First-principles data

compound, symmetry, case, functional, remark, work function Φ [eV]
cubic Co3Si(111) surface, "Pm-3m, cubic", 11.9 Å film, r2SCAN meta-GGA, -, 4.9
Fe3SnGe, -, "(10-11)-oriented film, about 8 Å thick (on the ordered crystal's own axes), with Co for the outermost Fe", DFT (PBEsol), -, 4.6
Sr2IrO3, -, "(100)-oriented film, about 7 Å thick (on the ordered crystal's own axes), with Cu for the outermost Ir", r2SCAN meta-GGA, doubtful, 2.6
tetragonal Mo2VO6(001) surface, "P4_2/mnm, tetragonal", 12.5 Å film, HSE06 hybrid DFT, doubtful: this k-mesh is coarse for a metal, 4.4
rhombohedral YNi4ZnSn2(11-20) surface, "R-3m, rhombohedral", 6.3 Å film, GAM, -, 4.1
MgRh2Zn2, -, "(100) film, about 14 Å thick (on the ordered crystal's own axes), with In for the outermost Zn", vdW-DF-cx, -, 3.9
tetragonal Ti4In2C(001) surface, "I4_1/amd, tetragonal", 12.7 Å film, DFT (PBEsol), -, 4.0
ReB2-type RuB2(10-10) surface, "P6_3/mmc, hexagonal", 5.0 Å film, r2SCAN+rVV10, -, 5.0
tetragonal Ir5Rh4(100) surface, "I4/mmm, tetragonal", 12.1 Å film, r2SCAN meta-GGA, -, 4.7
BaLaAl2Ge2, P-3m1, "(11-20) surface, 8.6 Å film", DFT (PBEsol), -, 3.7
W3MoC4, P-6m2, "(11-20) surface, 5.8 Å film", rev-vdW-DF2, -, 4.8
tetragonal AlB2As3(100) surface, "I-4m2, tetragonal", 7.1 Å film, DFT (PBEsol), doubtful, 4.8